Calculated properties

When the gas-phase dissociation RuF2(CO)2 → RuF2(CO) + CO is calculated with r²SCAN-D4//ωB97X-D3(BJ) (remark: not checked against measurements; a ground state's spin is unsure), the bond dissociation energy D_0 is 1.65 eV.